Simulation summary

tetragonal LaRu₂GeSi [I4mm, No. 107] by r²SCAN => formation energy from the elements -0.85 eV per atom
orthorhombic Zr₂NbCo₄Ge₄ [Imm2, No. 44] by HISS => DOS within ~0.4 eV of EF 0.358 states/eV per atom
tetragonal Ti₂MoCu [P4/mmm, No. 123] by r2SCAN+rVV10 => DOS within ~0.4 eV of EF 0.924 states/eV per atom
tetragonal Sc₅RuPd₄ [P4/mmm, No. 123] by PET-OMat-S (machine-learned potential) => c44 45.67 GPa, Poisson's ratio (Voigt–Reuss–Hill average) 0.339, polycrystalline longitudinal elastic wave velocity vl 4.910 km s⁻¹, S-wave velocity of the polycrystalline material 2.423 km s⁻¹, ΘD (elastic) 309.7 K
GeO [Pmn21] by r2SCAN+rVV10 => a-axis length 2.962 Å, unit-cell parameter b 4.491 Å, unit-cell parameter c 4.608 Å, ρ 4.801 g/cm3, nearest-neighbor distance averaged over all atoms 1.921 Å, average layer spacing d_avg 4.491 Å
tetragonal SnGeSi₄ [I4̄m2, No. 119], (100) facet, 6.0 Å layer with hydrogen surface passivation by HSE => calculated energy band gap 1.70 eV
orthorhombic Zn₄InPbSi₂As₈ [Amm2, No. 38] by LDA (remark: doubtful: it includes the strain energy of another functional's geometry) => formation energy from the elements -0.10 eV per atom
orthorhombic HfSnO₄ [Pnc2, No. 30] by r²SCAN (remark: doubtful) => harmonic mean of the directional hole effective masses 2.453 m₀
ScPd6PbGe [P-6] by r²SCAN => formation energy from the elements -0.50 eV per atom
Ru4CuAl5, (110) film, about 9 Å thick ({310} on the underlying cubic axes) by HSE12s => E_vac − EF 4.42 eV
orthorhombic Pt₃ZnSb₂ [Cmcm, No. 63] by GGA-PBEsol => DOS within ~0.4 eV of EF 0.387 states/eV per atom, arithmetic mean of the Voigt and Reuss shear moduli 39.83 GPa, VRH Young's modulus 109.0 GPa, Poisson's ratio (Voigt–Reuss–Hill average) 0.368, polycrystalline longitudinal elastic wave velocity vl 3.833 km s⁻¹, S-wave velocity of the polycrystalline material 1.750 km s⁻¹
Ba2La2NiTe2O12 [R-3], neutral La vacancy, 38-atom cell by HSE => calculated largest energy gap near the Fermi level 2.894 eV, calculated gap between the highest occupied and lowest unoccupied levels 0.275 eV, net spin magnetic moment per cell 7 μ_B, highest spin moment of any atom 1.847 μ_B
rhombohedral MgLa₂GeO₆ [R3̄, No. 148], Pb replacing Mg (Pb_{Mg}), substituted fraction x = 1/4 by HSE => calculated largest energy gap near the Fermi level 3.636 eV, calculated gap between the highest occupied and lowest unoccupied levels 3.636 eV
Bi2AsSe [R-3m], (10-10) surface, 10.6 Å film by HSE (remark: doubtful: it includes the strain energy of another functional's geometry) => γ_surf 0.12 J/m²
orthorhombic Ti₂NbSi₆ [C222, No. 21], neutral Nb antisite on the Si site (Nb_{Si}) (10-fold site), 36-atom cell, μi = μi(pure element) by r2SCAN+SOC (remark: doubtful: it includes the strain energy of another functional's geometry) => E_form 1.92 eV
trigonal MgPb₂SSe₂ [P3m1, No. 156] by SCAN+rVV10 => harmonic mean of the directional hole effective masses 0.220 m₀